Calculated properties

With LAK on r2SCAN geometries, we obtain for a Ga atom (bonded to 4 O at 1.81 to 1.86 Å) in underdense amorphous InGaZnO₄ of density 5.53 g/cm³ (defect-free quenched configuration #7) (remark: such values missed their lab check; a learned potential made the glass) a ⁷¹Ga quadrupolar coupling constant C_Q of 12.1 MHz.